[transition-state theory on r2SCAN+rVV10] amorphous Si3N4 with 4.3 NH2 and 4.3 NH per 100 Å² of surface, reaction NH2* + CF3C2H4SH → C3H4F3S* + NH3, 1.16 nm² periodic slab, gas held at 10 Pa (remark: not checked against measurements; its edge-sharing tetrahedra may be unusually reactive; one patch of a glass that a learned potential made; the slab has a lower form): −kB d ln k_des/d(1/T) of the gaseous product at 250 °C = 0.43 eV, log10 A (s⁻¹) for desorption of the gaseous product at 250 °C = 14.8, base-10 logarithm of the product desorption rate constant in s⁻¹ at 250 °C = 10.6